Relaxed structures from a DFT study of these cases:
- As on Ga's site with added H near the interface of Al2O3 on As-terminated In0.5Ga0.5As(001)
- As on Ga's site near the interface of Al2O3 on As-terminated In0.5Ga0.5As(001)

They can include metastable forms and reference structures, such as a clean host or a free molecule. Learned potentials proposed many of the starting structures, and made any amorphous part.

A periodic cell (Al58As57Ga23H4In24O81, charge -2), relaxed in r2SCAN:
247
Lattice="11.849 0 0 0 11.7451 0 -0.5169 -0.4714 31.2563" pbc="T T T"
As 0.947 0.77 0.227
As 7.939 2.099 0.209
As 4.148 4.729 0.191
As 8.128 7.756 0.249
As 10.67 4.868 0.388
H 5.256 5.756 0.364
As 0.69 6.539 0.47
As 3.491 9.389 0.636
As 9.615 9.721 0.624
In 11.822 2.793 1.566
In 5.811 8.742 1.561
Ga 2.671 11.505 1.607
Ga 8.54 0.036 1.729
In 5.741 2.974 1.677
Ga 2.641 5.751 1.887
Ga 9.024 5.966 1.854
In 11.712 8.642 1.878
As 4.132 1.337 3.009
As 10.1 1.417 3.099
As 7.407 4.448 3.108
As 4.203 7.217 3.179
As 7.277 10.208 3.198
As 1.441 4.158 3.289
As 1.414 10.167 3.301
As 10.159 7.314 3.505
In 5.686 -0.046 4.646
Ga 8.712 2.861 4.581
Ga 2.875 2.767 4.671
In 5.737 5.749 4.701
Ga 2.831 8.675 4.68
In 11.611 11.659 4.676
In 11.743 5.679 4.787
Ga 8.678 8.785 4.766
As 1.447 1.349 6.115
As 7.35 1.396 6.083
As 4.154 10.187 6.14
As 4.195 4.229 6.168
As 10.046 4.257 6.157
As 1.478 7.222 6.169
As 7.31 7.265 6.156
As 10.063 10.213 6.201
Ga 2.796 -0.096 7.615
Ga 8.701 -0.055 7.618
In 11.7 2.814 7.621
Ga 2.815 5.732 7.613
Ga 8.692 5.783 7.607
In 11.693 8.697 7.637
In 5.795 2.801 7.672
In 5.745 8.735 7.659
As 4.179 1.33 9.117
As 10.091 1.36 9.081
As 1.431 4.305 9.083
As 7.361 4.324 9.106
As 4.159 7.201 9.061
As 10.061 7.231 9.08
As 1.432 10.211 9.068
As 7.36 10.217 9.092
Ga 2.802 8.707 10.487
In -0.151 -0.08 10.591
Ga 2.81 2.841 10.561
Ga 8.753 2.848 10.551
In 5.705 5.739 10.601
In 11.63 5.734 10.574
Ga 8.716 8.735 10.573
In 5.8 -0.102 10.651
As 1.361 7.316 11.907
As 1.442 1.411 12.026
As 7.323 7.236 11.998
As 4.215 10.058 11.99
As 10.1 10.203 12.045
As 7.4 1.448 12.058
As 10.115 4.21 12.084
As 4.129 4.276 12.085
Ga 2.926 -0.091 13.354
Ga 8.648 5.705 13.417
Ga 2.586 5.799 13.381
Ga 8.815 0.019 13.524
In -0.18 8.695 13.532
In 5.706 2.744 13.636
In 5.789 8.648 13.618
In -0.024 2.891 13.685
As 1.481 10.277 14.809
As 4.021 7.106 14.901
As 9.944 7.169 14.855
As 7.451 10.282 14.901
As 3.989 1.345 14.975
As 1.545 4.417 15.095
As 7.305 4.367 15.056
As 10.236 1.375 15.178
In 5.593 -0.193 16.286
Ga 2.857 8.835 16.267
Ga 8.757 8.75 16.331
In 11.55 5.77 16.362
Ga 8.737 2.927 16.487
In 5.428 5.58 16.579
In -0.023 11.46 16.67
As 2.087 2.532 17.383
As 0.744 7.941 17.478
As 6.538 7.904 17.489
H 8.469 0.283 17.7
As 7.347 1.305 17.722
As 4.673 9.606 17.85
As 4.506 3.183 17.862
As 10.634 9.416 17.932
As 2.2 0.17 18.116
As 10.01 4.509 18.204
H 1.078 7.628 18.924
Al 2.809 3.854 19.399
O 9.591 11.435 19.742
Al -0.14 3.682 19.798
O 1.335 4.748 19.837
O 6.862 5.866 19.812
Al 8.624 5.682 19.937
Al 6.888 7.817 19.885
O -0.033 1.879 19.995
Al 7.46 1.711 20.142
Al 1.548 1.001 20.244
O 6.903 9.589 20.184
O 4.542 0.429 20.347
O 8.753 7.458 20.395
Al 10.362 0.996 20.496
O 9.122 2.292 20.502
O 3.78 5.138 20.521
Al 8.3 10.626 20.514
Al 4.503 2.101 20.572
Al 5.592 10.839 20.583
O 6.168 2.831 20.67
O 2.649 2.483 20.791
Al 5.439 5.705 20.844
O 7.122 0.147 20.935
Al 2.133 5.847 21.056
O 5.43 7.48 21.076
O 2.608 7.53 21.43
O 11.143 3.822 21.549
O 1.104 -0.023 21.573
O 8.747 4.93 21.571
O 0.35 6.392 21.653
Al 9.829 8.219 21.653
O -0.331 8.888 21.88
O 9.09 9.835 21.89
Al 9.344 3.294 21.981
Al 4.137 8.305 21.995
O 4.701 10.034 21.986
O 10.434 0.681 22.286
O 4.448 2.697 22.447
Al 6.192 3.313 22.428
O 6.244 5.122 22.392
Al 1.053 7.829 22.429
O 2.001 4.775 22.521
Al 0.607 10.372 22.47
O 7.806 2.538 22.65
Al 2.709 3.17 22.624
Al 0.191 4.934 22.6
Al 7.928 5.865 22.879
O 9.256 7.143 22.983
O 1.897 9.373 23.086
Al 9.7 10.844 23.207
Al 11.431 1.793 23.28
O 1.218 2.476 23.291
Al 4.77 10.982 23.544
O 10.117 2.951 23.643
O 5.878 0.736 23.748
O 4.096 7.718 23.714
O 11.341 10.679 23.881
O 8.439 -0.006 24.024
Al 7.463 1.467 24.003
O 3.517 0.522 24.092
O 1.232 7.268 24.13
O 6.125 3.146 24.306
O 8.333 4.829 24.349
O 11.436 5.137 24.295
O 7.075 6.994 24.257
O 6.099 9.984 24.346
Al 4.625 1.958 24.382
O 9.007 9.395 24.544
O 3.223 3.282 24.59
Al 8.786 7.675 24.624
Al 2.574 8.542 24.573
Al 5.376 7.169 24.778
O 3.742 9.972 24.84
Al 9.965 4.245 24.852
Al 7.676 10.415 24.946
O -0.009 1.375 24.974
Al 6.684 4.65 25.059
Al 1.531 2.406 25.154
O 5.1 5.466 25.253
Al 0.827 5.999 25.32
Al -0.143 -0.29 25.41
Al 3 -0.286 25.645
O 7.894 1.66 25.797
Al 3.6 4.592 25.775
O 2.497 5.895 25.947
O 9.556 6.949 25.97
Al 5.28 9.846 25.967
O 1.345 10.741 25.952
O 4.925 1.976 26.236
O 0.984 3.716 26.195
O 2.436 1.312 26.26
O 5.306 8.086 26.305
O 2.244 8.438 26.338
O 9.867 3.438 26.423
O 10.319 0.046 26.495
Al 9.512 1.658 26.591
O 7.066 10.255 26.586
Al 6.543 2.348 26.715
O 6.828 4.11 26.717
O 0.306 6.672 26.902
O 4.391 11.118 26.864
Al 10.607 7.527 27.217
O 11.144 9.233 27.26
Al 1.139 9.55 27.347
O 3.495 3.847 27.436
Al 3.496 2.029 27.501
Al 2.152 6.973 27.465
Al 1.109 3.66 27.942
Al 5.205 7.619 28.038
Al 10.608 10.805 27.987
Al 7.658 10.028 28.246
Al 9.691 3.711 28.267
Al 6.759 4.847 28.315
O 3.836 6.527 28.255
O 9.366 1.94 28.362
O 6.881 2.026 28.386
O 6.59 6.581 28.41
O 8.372 8.48 28.384
O 0.444 11.112 28.391
O 1.83 2.126 28.59
O 11.352 4.108 28.647
Al 4.733 11.224 28.625
O 8.466 4.912 28.74
O 1.688 5.281 28.692
O 1.764 8.433 28.671
O 9.026 11.12 28.701
O 10.338 6.764 28.82
O 4.697 9.159 28.77
O 4.435 1.342 28.884
Al 3.618 4.884 28.956
O 6.524 11.186 29.004
Al 8.437 6.865 29.076
Al 7.985 0.821 29.18
O 5.422 4.1 29.184
O 2.959 11.034 29.166
Al 1.539 0.461 29.333
Al -0.085 5.734 29.321
Al 3.055 9.273 29.578
Al 5.662 2.358 29.667
H 9.529 9.438 30.45

A periodic cell (Al58As57Ga23H4In24O81), relaxed in r2SCAN:
247
Lattice="11.849 0 0 0 11.7451 0 -0.5169 -0.4714 31.2563" pbc="T T T"
As 0.926 0.763 0.218
As 7.937 2.087 0.234
As 4.138 4.731 0.206
As 8.113 7.763 0.252
As 10.658 4.877 0.402
H 5.247 5.757 0.385
As 0.681 6.543 0.494
As 3.466 9.384 0.637
As 9.596 9.725 0.636
In 11.806 2.789 1.559
In 5.789 8.748 1.56
Ga 2.647 11.503 1.603
Ga 8.521 0.033 1.747
In 5.72 2.972 1.691
Ga 2.626 5.75 1.903
Ga 9.005 5.974 1.86
In 11.69 8.648 1.888
As 4.1 1.341 3.017
As 10.083 1.423 3.106
As 7.387 4.452 3.112
As 4.182 7.225 3.187
As 7.249 10.208 3.208
As 1.413 4.156 3.295
As 1.393 10.172 3.307
As 10.134 7.322 3.515
In 5.655 -0.042 4.644
Ga 8.69 2.868 4.578
Ga 2.842 2.771 4.676
In 5.712 5.753 4.696
Ga 2.804 8.679 4.68
In 11.586 11.663 4.672
In 11.716 5.682 4.783
Ga 8.649 8.792 4.769
As 1.41 1.355 6.124
As 7.319 1.405 6.082
As 4.12 10.197 6.145
As 4.159 4.247 6.17
As 10.014 4.271 6.163
As 1.445 7.23 6.173
As 7.277 7.273 6.16
As 10.03 10.228 6.204
Ga 2.757 -0.091 7.608
Ga 8.664 -0.04 7.611
In 5.759 2.817 7.65
In 11.66 2.824 7.615
Ga 2.781 5.746 7.611
Ga 8.658 5.798 7.601
In 5.71 8.745 7.65
In 11.658 8.709 7.621
As 4.141 1.349 9.104
As 10.039 1.384 9.091
As 1.399 4.309 9.083
As 7.313 4.34 9.101
As 4.117 7.228 9.072
As 10.023 7.254 9.077
As 1.389 10.223 9.074
As 7.318 10.234 9.091
Ga 2.776 2.842 10.542
Ga 8.687 2.868 10.543
In 11.592 5.747 10.539
Ga 2.754 8.727 10.489
In 5.753 -0.077 10.621
In 11.65 -0.063 10.573
In 5.671 5.766 10.583
Ga 8.675 8.758 10.554
As 1.312 7.321 11.901
As 1.379 1.448 12.029
As 7.278 7.268 11.992
As 4.167 10.106 11.996
As 10.045 10.237 12.04
As 7.327 1.467 12.076
As 10.054 4.247 12.055
As 4.069 4.309 12.076
Ga 2.75 -0.138 13.319
Ga 8.62 5.748 13.389
Ga 2.552 5.834 13.376
Ga 8.778 0.057 13.519
In 11.604 8.703 13.489
In -0.112 2.943 13.647
In 5.711 2.899 13.607
In 5.746 8.684 13.593
As 9.911 7.192 14.85
As 1.403 10.249 14.821
As 4.183 1.137 14.886
As 3.981 7.153 14.875
As 7.442 10.281 14.886
As 7.317 4.418 15.069
As 1.454 4.466 15.062
As 10.206 1.403 15.172
Ga 2.828 8.848 16.273
Ga 8.745 8.763 16.329
In 11.513 5.827 16.376
In 5.712 11.458 16.445
Ga 8.736 2.95 16.487
In 5.421 5.657 16.497
As 2.641 2.155 16.552
In -0.074 11.48 16.662
As 6.541 7.894 17.499
As 0.724 7.974 17.499
H 8.501 0.352 17.749
As 4.494 3.309 17.749
As 7.365 1.356 17.775
As 10.609 9.445 17.946
As 4.635 9.553 17.892
As 2.244 0.145 17.992
As 10.019 4.533 18.214
H 1.053 7.656 18.945
Al 3.004 3.915 19.45
O 9.631 -0.255 19.741
O 1.415 4.642 19.736
Al -0.161 3.727 19.838
O 6.891 5.859 19.81
O 0.033 1.932 19.92
Al 6.931 7.823 19.885
Al 8.648 5.686 19.958
Al 1.597 1.01 20.139
Al 7.489 1.731 20.203
O 6.961 9.599 20.163
O 4.548 0.34 20.333
O 8.778 7.462 20.394
Al 10.429 1.038 20.493
O 9.163 2.325 20.509
O 3.843 5.143 20.512
Al 8.355 10.65 20.503
Al 5.651 10.802 20.621
Al 4.516 1.958 20.748
O 2.746 2.47 20.661
O 6.114 2.792 20.692
Al 5.494 5.73 20.865
O 7.152 0.147 20.951
Al 2.143 5.831 21.015
O 5.473 7.496 21.076
O 1.132 -0.1 21.377
O 2.654 7.502 21.397
O 11.169 3.836 21.572
O 8.761 4.942 21.594
O 0.403 6.37 21.582
Al 9.857 8.226 21.649
O -0.293 8.871 21.85
O 9.143 9.852 21.872
Al 9.355 3.307 22.008
Al 4.164 8.299 22.002
O 4.754 10.015 22.009
O 10.501 0.731 22.276
O 6.253 5.118 22.396
Al 1.098 7.828 22.384
Al 0.652 10.374 22.406
O 4.43 2.653 22.486
Al 6.194 3.319 22.451
O 2.017 4.753 22.474
O 7.807 2.53 22.624
Al 0.21 4.963 22.612
Al 2.729 3.187 22.743
Al 7.941 5.885 22.908
O 9.3 7.149 22.98
O 1.944 9.371 23.037
Al 9.736 10.835 23.217
Al 11.425 1.827 23.332
O 1.243 2.434 23.308
Al 4.803 10.963 23.57
O 5.901 0.733 23.74
O 10.113 2.985 23.667
O 4.121 7.702 23.709
O 11.403 10.707 23.834
O 8.477 0.01 24.009
Al 7.482 1.471 24.008
O 3.543 0.505 24.105
O 1.257 7.262 24.079
O 7.104 7.044 24.218
O 6.136 3.136 24.302
O -0.388 5.149 24.297
Al 4.649 1.928 24.428
O 8.328 4.838 24.371
O 6.142 9.992 24.364
O 9.058 9.424 24.523
O 3.239 3.288 24.607
Al 8.82 7.701 24.615
Al 2.599 8.541 24.559
Al 5.411 7.171 24.778
O 3.774 9.955 24.842
Al 9.973 4.281 24.89
O -0.019 1.382 25.009
Al 7.72 10.435 24.959
Al 6.697 4.613 25.1
Al 1.531 2.383 25.205
O 5.134 5.464 25.257
Al 0.839 6.043 25.313
Al -0.127 -0.302 25.406
Al 3.027 -0.309 25.662
O 7.907 1.653 25.802
Al 3.624 4.601 25.802
O 2.501 5.887 25.934
O 9.583 6.944 25.948
O 1.365 10.729 25.935
Al 5.325 9.836 25.985
O 0.988 3.689 26.225
O 2.467 1.294 26.272
O 4.949 1.962 26.252
O 5.339 8.076 26.309
O 2.247 8.422 26.316
O 9.872 3.442 26.44
O 10.321 0.023 26.483
Al 9.533 1.652 26.6
O 7.113 10.248 26.594
O 6.833 4.078 26.748
Al 6.565 2.315 26.76
O 0.313 6.685 26.888
O 4.422 11.102 26.869
Al 10.607 7.524 27.227
O 11.155 9.229 27.252
Al 1.149 9.538 27.337
O 3.521 3.842 27.445
Al 3.506 2.023 27.53
Al 2.156 6.963 27.47
Al 1.11 3.652 27.969
Al 5.217 7.606 28.045
Al 10.627 10.798 27.989
O 3.846 6.513 28.244
Al 9.7 3.697 28.294
Al 6.766 4.833 28.344
Al 7.691 10.008 28.259
O 9.385 1.923 28.369
O 6.904 2.005 28.423
O 6.6 6.568 28.42
O 8.409 8.455 28.364
O 0.466 11.109 28.372
O 1.854 2.121 28.601
Al 4.754 11.207 28.638
O 11.36 4.092 28.678
O 1.69 5.282 28.694
O 1.78 8.427 28.656
O 9.052 11.104 28.718
O 8.474 4.9 28.756
O 10.352 6.745 28.823
O 4.707 9.146 28.774
O 4.457 1.327 28.895
Al 3.627 4.879 28.973
O 6.548 11.16 29.013
Al 8.45 6.851 29.091
Al 8.006 0.796 29.21
O 5.431 4.084 29.21
O 2.974 11.027 29.166
Al 1.551 0.45 29.34
Al -0.083 5.719 29.356
Al 3.062 9.266 29.579
Al 5.675 2.341 29.697
H 9.511 9.453 30.465

A periodic cell (Al58As57Ga23H4In24O81, charge +1, net moment 1 μB), relaxed in r2SCAN:
247
Lattice="11.849 0 0 0 11.7451 0 -0.5169 -0.4714 31.2563" pbc="T T T"
As 0.918 0.717 0.224
As 4.138 4.704 0.219
As 7.957 2.062 0.255
As 8.114 7.73 0.259
As 10.637 4.817 0.413
H 5.249 5.723 0.427
As 0.659 6.484 0.513
As 3.458 9.334 0.641
As 9.596 9.688 0.648
In 11.796 2.736 1.566
In 5.784 8.709 1.559
Ga 2.638 11.45 1.606
In 5.715 2.921 1.692
Ga 8.519 -0.01 1.754
Ga 2.615 5.7 1.913
Ga 8.995 5.925 1.866
In 11.681 8.594 1.895
As 4.094 1.286 3.017
As 10.078 1.371 3.118
As 7.378 4.4 3.119
As 4.176 7.178 3.189
As 7.245 10.158 3.215
As 1.408 4.096 3.302
As 1.386 10.116 3.311
As 10.123 7.271 3.523
Ga 8.68 2.814 4.578
In 5.644 11.646 4.641
Ga 2.836 2.705 4.677
In 5.701 5.698 4.692
Ga 2.798 8.622 4.678
In 11.576 11.601 4.671
In 11.708 5.624 4.774
Ga 8.638 8.737 4.772
As 1.408 1.274 6.131
As 7.311 1.344 6.082
As 4.115 10.134 6.147
As 4.154 4.186 6.168
As 10.011 4.212 6.162
As 1.442 7.165 6.168
As 7.271 7.21 6.164
As 10.025 10.166 6.209
Ga 8.655 -0.102 7.602
In 5.748 2.75 7.64
In 11.658 2.754 7.594
Ga 2.777 5.68 7.598
Ga 8.658 5.735 7.592
In 11.652 8.636 7.607
In 5.701 8.68 7.645
Ga 2.747 11.567 7.618
As 4.123 1.286 9.096
As 10.041 1.315 9.078
As 1.394 4.241 9.068
As 7.313 4.272 9.088
As 4.112 7.154 9.073
As 10.024 7.187 9.078
As 1.392 10.105 9.095
As 7.314 10.166 9.085
In 11.641 -0.156 10.539
Ga 2.759 2.778 10.523
Ga 8.691 2.805 10.514
In 11.597 5.673 10.518
Ga 2.748 8.603 10.53
Ga 8.674 8.692 10.54
In 5.729 -0.149 10.592
In 5.689 5.71 10.563
As 1.382 1.347 11.997
As 7.33 1.386 12.022
As 10.043 4.196 12.04
As 1.329 7.143 11.982
As 7.284 7.209 11.988
As 4.161 10.037 11.989
As 10.055 10.149 12.03
As 4.127 4.194 12.053
Ga 2.771 -0.187 13.329
Ga 2.719 5.691 13.404
Ga 8.62 5.696 13.392
Ga 8.726 -0.044 13.46
In -0.221 8.627 13.482
In 11.603 2.701 13.552
In 5.771 2.816 13.602
In 5.752 8.642 13.569
As 4.202 1.117 14.827
As 9.908 7.158 14.845
As 1.394 10.203 14.806
As 3.991 7.13 14.885
As 7.412 10.244 14.889
As 1.231 4.328 15.027
As 10.057 1.324 15.144
As 7.298 4.416 15.065
Ga 2.835 8.83 16.257
Ga 8.762 8.771 16.319
In 5.669 11.476 16.43
Ga 8.674 2.942 16.494
In 5.442 5.71 16.527
In 11.418 5.831 16.477
In -0.16 11.481 16.549
As 1.901 3.168 17.124
As 2.121 0.745 17.5
As 4.346 3.446 17.496
As 6.556 7.93 17.508
As 0.738 7.961 17.503
H 8.416 0.382 17.802
As 7.286 1.392 17.807
As 4.65 9.53 17.873
As 10.634 9.461 17.936
As 9.985 4.507 18.259
H 1.042 7.647 18.953
Al 3.005 3.987 19.414
O 9.635 -0.218 19.726
Al -0.106 3.771 19.839
O 1.432 4.734 19.842
O 6.891 5.901 19.817
Al 1.597 1.052 19.944
O 0.027 1.974 19.883
Al 6.932 7.861 19.904
Al 8.645 5.722 19.975
Al 7.461 1.774 20.249
O 6.964 9.642 20.156
O 4.544 0.335 20.298
O 2.773 2.452 20.43
O 8.786 7.501 20.385
Al 10.434 1.084 20.472
O 9.148 2.356 20.508
O 3.852 5.168 20.538
Al 8.364 10.69 20.5
O 6.04 2.796 20.698
Al 5.67 10.837 20.658
Al 4.453 1.935 20.793
Al 5.492 5.769 20.872
O 7.16 0.178 20.977
O 1.18 -0.136 21.146
Al 2.165 5.867 21.078
O 5.478 7.537 21.086
O 2.661 7.542 21.418
O 11.185 3.858 21.582
O 8.764 4.981 21.606
O 0.398 6.423 21.629
Al 9.874 8.257 21.643
O -0.28 8.925 21.81
O 9.153 9.883 21.86
Al 9.356 3.342 22.005
Al 4.168 8.339 22.022
O 4.773 10.051 22.033
O 10.556 0.785 22.25
Al 0.687 10.441 22.307
O 6.246 5.145 22.397
Al 1.098 7.892 22.391
O 4.35 2.687 22.488
Al 6.15 3.348 22.452
O 7.783 2.571 22.6
O 2.014 4.816 22.555
Al 0.192 5.01 22.63
Al 2.737 3.297 22.938
Al 7.935 5.919 22.923
O 9.309 7.182 22.977
O 1.961 9.442 23.012
Al 9.761 10.852 23.206
Al 11.426 1.885 23.342
O 1.265 2.455 23.364
Al 4.816 10.995 23.593
O 5.902 0.778 23.713
O 10.099 3.029 23.673
O 4.123 7.735 23.723
O 11.446 10.756 23.776
O 8.502 0.048 23.984
Al 7.492 1.499 23.988
O 3.556 0.53 24.143
O 1.241 7.357 24.097
O 7.11 7.099 24.206
O 6.108 3.169 24.294
O -0.385 5.187 24.324
O 8.312 4.871 24.388
O 6.168 10.052 24.384
Al 4.662 1.94 24.474
O 9.092 9.466 24.512
Al 8.834 7.742 24.611
Al 2.598 8.604 24.564
O 3.265 3.319 24.691
Al 5.42 7.205 24.788
Al 9.965 4.325 24.91
O 3.797 9.981 24.853
O -0.05 1.4 25.023
Al 7.757 10.481 24.967
Al 6.688 4.622 25.119
Al 1.503 2.368 25.277
O 5.14 5.502 25.285
Al 0.821 6.137 25.316
Al -0.126 -0.302 25.381
Al 3.041 -0.3 25.69
O 7.914 1.671 25.789
Al 3.633 4.648 25.863
O 2.47 5.899 25.942
O 9.596 6.978 25.942
O 1.369 10.734 25.917
Al 5.359 9.863 26.002
O 2.475 1.292 26.315
O 4.971 1.958 26.281
O 0.974 3.659 26.291
O 5.363 8.105 26.321
O 2.268 8.442 26.327
O 9.869 3.465 26.447
O 10.32 0.018 26.469
Al 9.554 1.665 26.584
O 7.155 10.267 26.601
Al 6.586 2.312 26.785
O 6.827 4.078 26.762
O 0.308 6.727 26.909
O 4.439 11.108 26.893
Al 10.588 7.556 27.253
O 11.164 9.251 27.264
Al 1.157 9.553 27.342
O 3.54 3.855 27.479
Al 2.155 6.982 27.485
Al 3.52 2.034 27.567
Al 1.111 3.65 28.021
Al 10.65 10.824 27.991
Al 5.224 7.617 28.052
O 3.853 6.517 28.24
Al 9.707 3.699 28.304
Al 7.725 10.007 28.267
O 9.405 1.919 28.357
O 6.929 2.011 28.447
Al 6.771 4.839 28.357
O 6.607 6.576 28.425
O 8.441 8.448 28.355
O 0.494 11.134 28.362
O 1.88 2.13 28.65
O 11.36 4.097 28.713
O 1.693 5.296 28.716
O 1.785 8.443 28.665
O 9.08 11.103 28.737
Al 4.774 11.207 28.663
O 8.48 4.904 28.761
O 10.356 6.75 28.84
O 4.718 9.15 28.795
O 4.483 1.329 28.917
Al 3.636 4.892 29.002
O 6.573 11.154 29.02
Al 8.456 6.849 29.101
Al 8.029 0.792 29.221
O 5.449 4.091 29.239
O 2.996 11.034 29.198
Al 1.57 0.451 29.364
Al -0.076 5.731 29.366
Al 3.071 9.269 29.593
Al 5.696 2.348 29.721
H 9.51 9.422 30.478

A periodic cell (Al58As57Ga23H4In24O81, charge +1, net moment 1 μB), relaxed in r2SCAN:
247
Lattice="11.849 0 0 0 11.7451 0 -0.5169 -0.4714 31.2563" pbc="T T T"
As 0.916 0.742 0.226
As 4.138 4.725 0.221
As 7.949 2.076 0.251
As 8.112 7.753 0.259
As 10.651 4.863 0.412
H 5.248 5.747 0.408
As 0.676 6.526 0.512
As 3.461 9.365 0.643
As 9.596 9.713 0.642
In 11.801 2.773 1.559
In 5.789 8.737 1.556
Ga 2.643 11.484 1.605
In 5.721 2.954 1.694
Ga 8.52 0.018 1.751
Ga 2.624 5.736 1.914
Ga 9.002 5.961 1.867
In 11.688 8.635 1.891
As 4.098 1.323 3.014
As 10.082 1.407 3.108
As 7.386 4.436 3.114
As 4.183 7.214 3.188
As 7.248 10.191 3.21
As 1.412 4.134 3.297
As 1.393 10.155 3.309
As 10.132 7.309 3.519
In 5.653 -0.059 4.636
Ga 8.689 2.852 4.573
Ga 2.843 2.748 4.672
In 5.713 5.739 4.689
Ga 2.806 8.662 4.675
In 11.585 11.645 4.665
In 11.717 5.664 4.773
Ga 8.648 8.777 4.766
As 1.414 1.325 6.123
As 7.318 1.386 6.076
As 4.122 10.178 6.141
As 4.161 4.231 6.162
As 10.016 4.254 6.157
As 1.449 7.209 6.166
As 7.279 7.254 6.158
As 10.032 10.211 6.2
Ga 8.664 -0.058 7.595
In 5.759 2.799 7.632
In 11.664 2.801 7.591
Ga 2.788 5.728 7.595
Ga 8.664 5.78 7.588
In 5.712 8.728 7.636
In 11.661 8.687 7.602
Ga 2.756 11.622 7.605
As 4.139 1.331 9.088
As 10.045 1.363 9.072
As 1.404 4.288 9.061
As 7.317 4.32 9.086
As 4.122 7.21 9.065
As 10.029 7.236 9.067
As 1.395 10.176 9.078
As 7.324 10.212 9.08
In 11.644 -0.099 10.54
Ga 2.773 2.824 10.51
Ga 8.696 2.849 10.509
In 11.606 5.726 10.506
Ga 2.759 8.68 10.5
Ga 8.681 8.738 10.535
In 5.749 -0.097 10.588
In 5.693 5.762 10.559
As 1.332 7.24 11.929
As 1.376 1.42 11.991
As 7.343 1.437 12.033
As 10.053 4.243 12.022
As 4.104 4.271 12.042
As 7.295 7.255 11.99
As 4.17 10.096 11.981
As 10.055 10.204 12.03
Ga 2.746 -0.147 13.287
Ga 8.644 5.739 13.38
Ga 2.648 5.769 13.376
Ga 8.761 0.019 13.48
In -0.222 8.672 13.466
In -0.185 2.846 13.573
In 5.776 2.901 13.554
In 5.752 8.683 13.565
As 4.202 1.175 14.811
As 1.409 10.236 14.789
As 3.991 7.156 14.865
As 9.942 7.176 14.851
As 7.422 10.287 14.879
As 1.331 4.42 15.02
As 10.144 1.38 15.147
As 7.337 4.428 15.051
Ga 2.846 8.861 16.246
Ga 8.765 8.785 16.307
In 5.694 -0.246 16.438
As 2.724 2.371 16.395
Ga 8.712 2.946 16.487
In 5.48 5.721 16.465
In 11.484 5.839 16.474
In -0.11 11.485 16.571
As 6.562 7.934 17.501
As 0.751 7.995 17.501
As 4.513 3.455 17.666
As 2.187 0.371 17.811
H 8.463 0.365 17.776
As 7.337 1.382 17.799
As 10.63 9.473 17.93
As 4.651 9.56 17.863
As 10.001 4.515 18.243
H 1.075 7.702 18.953
Al 3.019 3.93 19.426
O 9.633 -0.239 19.739
O 1.423 4.652 19.735
O 6.886 5.877 19.808
O 0.023 1.953 19.913
Al -0.153 3.744 19.859
Al 6.929 7.838 19.896
Al 8.641 5.702 19.973
Al 1.591 1.038 20.068
Al 7.468 1.751 20.242
O 6.962 9.616 20.165
O 4.545 0.318 20.326
O 8.779 7.478 20.392
Al 10.425 1.058 20.496
O 9.15 2.34 20.518
O 2.776 2.445 20.508
O 3.845 5.148 20.507
Al 8.361 10.665 20.507
O 6.056 2.778 20.71
Al 5.666 10.81 20.66
Al 4.476 1.915 20.814
Al 5.488 5.746 20.867
O 7.157 0.158 20.973
Al 2.147 5.835 21.017
O 5.47 7.513 21.077
O 1.153 -0.12 21.279
O 2.658 7.505 21.396
O 11.17 3.849 21.589
O 8.751 4.957 21.605
O 0.403 6.381 21.579
Al 9.861 8.235 21.653
O -0.287 8.884 21.831
O 9.149 9.863 21.87
Al 9.346 3.323 22.02
Al 4.16 8.309 22.015
O 4.763 10.021 22.031
O 10.524 0.758 22.274
O 6.239 5.127 22.395
Al 1.101 7.845 22.376
Al 0.667 10.395 22.367
O 4.37 2.665 22.505
Al 6.161 3.331 22.463
O 2.012 4.777 22.492
O 7.785 2.546 22.617
Al 0.2 4.991 22.625
Al 2.732 3.261 22.9
Al 7.928 5.899 22.924
O 9.303 7.157 22.982
O 1.956 9.39 23.02
Al 9.743 10.838 23.22
Al 11.418 1.856 23.351
O 1.248 2.45 23.353
Al 4.803 10.969 23.593
O 5.894 0.752 23.725
O 10.097 3.006 23.68
O 4.118 7.706 23.717
O 11.421 10.721 23.809
O 8.483 0.023 24.002
Al 7.481 1.479 24.005
O 3.545 0.51 24.135
O 1.248 7.29 24.075
O 7.103 7.072 24.21
O 6.112 3.148 24.304
O -0.389 5.163 24.313
O 8.31 4.85 24.385
O 6.15 10.02 24.383
Al 4.652 1.923 24.467
O 9.07 9.44 24.522
Al 8.824 7.716 24.617
Al 2.595 8.56 24.562
O 3.248 3.306 24.672
Al 5.413 7.183 24.787
Al 9.962 4.305 24.911
O 3.779 9.957 24.853
O -0.042 1.38 25.024
Al 7.735 10.453 24.973
Al 6.688 4.607 25.124
Al 1.503 2.365 25.265
O 5.136 5.479 25.28
Al 0.824 6.09 25.319
Al -0.136 -0.314 25.402
Al 3.028 -0.314 25.686
O 7.902 1.656 25.801
Al 3.629 4.625 25.855
O 2.477 5.886 25.943
O 9.587 6.948 25.944
O 1.361 10.725 25.93
Al 5.338 9.842 26.003
O 2.467 1.285 26.304
O 4.956 1.952 26.277
O 0.968 3.665 26.273
O 5.346 8.083 26.32
O 2.244 8.421 26.318
O 10.31 0.013 26.48
O 9.862 3.449 26.45
Al 9.536 1.653 26.6
O 7.129 10.25 26.606
Al 6.57 2.304 26.786
O 6.824 4.069 26.767
O 0.302 6.701 26.901
O 4.426 11.098 26.887
Al 10.588 7.533 27.246
O 11.151 9.233 27.258
Al 1.145 9.538 27.342
O 3.527 3.843 27.475
Al 2.146 6.966 27.484
Al 3.506 2.023 27.562
Al 1.101 3.645 28.009
Al 10.631 10.803 27.996
Al 5.214 7.603 28.054
O 3.842 6.507 28.244
Al 9.697 3.691 28.309
Al 7.704 9.998 28.272
O 9.39 1.914 28.37
O 6.912 1.998 28.446
Al 6.763 4.83 28.363
O 6.597 6.566 28.429
O 8.425 8.442 28.357
O 0.473 11.113 28.37
O 1.862 2.119 28.634
O 11.353 4.087 28.708
O 1.683 5.284 28.713
O 1.778 8.429 28.661
O 9.061 11.096 28.735
Al 4.76 11.2 28.658
O 8.472 4.897 28.767
O 10.349 6.74 28.837
O 4.706 9.141 28.787
O 4.466 1.32 28.915
Al 3.624 4.882 29
O 6.556 11.147 29.025
Al 8.45 6.844 29.103
Al 8.013 0.785 29.226
O 5.435 4.079 29.234
O 2.978 11.025 29.183
Al 1.553 0.442 29.357
Al -0.089 5.717 29.376
Al 3.06 9.263 29.589
Al 5.681 2.337 29.72
H 9.512 9.44 30.471
